Within HSE06 on r2SCAN+rVV10 geometries, a free-standing (100) film of 6 cation layers cut from non-polar orthorhombic (Pbcn) HfO2 (indexed on a 4.9 × 5.7 × 5.2 Å cell, bare) (remark: not checked against measurements) is found to have a surface energy σ (mean of both faces) of 1.94 J/m^2, an E − E(bulk monoclinic P21/c) of 665.2 meV per cation, an E_rel of the parent crystal (reference: bulk monoclinic P21/c) of 65.5 meV per cation and an absolute vacuum-level difference between the two surfaces of 0.00 eV. a freestanding ZrO2 membrane with (011) faces and 8 cation layers, derived from the monoclinic P21/c polymorph (HF adsorbed on both faces, 3 per 38 Å² on each) was studied in r2SCAN+rVV10 (remark: not checked against measurements), where its surface energy σ (mean of both faces, relative to the crystal and free HF at 0 K) equals -0.87 J/m^2, its energy above the monoclinic bulk (space group P21/c), with HF referenced to the free molecule at 0 K equals -256.9 meV per cation and its binding energy per adsorbed HF relative to the pristine film (negative for favorable binding) equals -2.107 eV. a freestanding (001)-oriented Hf0.5Zr0.5O2 thin film 6 cation layers thick, cut from the ferroelectric orthorhombic Pca2_1 phase (polar axis c, Hf and Zr in alternate planes, in-plane lattice relaxed, with areas as cut, with 1 × (OH⁻ added on the positive face and H⁺ added on the negative face) per 26 Å² cell) was studied in HSE06 on r2SCAN+rVV10 geometries (remark: not checked against measurements), where its surface energy σ (mean of both faces, relative to the crystal and free H2O at 0 K) equals 1.17 J/m^2, its energy above the monoclinic bulk (space group P21/c), with H2O referenced to the free molecule at 0 K equals 387.9 meV per cation and its E_rel of the parent crystal (reference: bulk monoclinic P21/c) equals 67.1 meV per cation.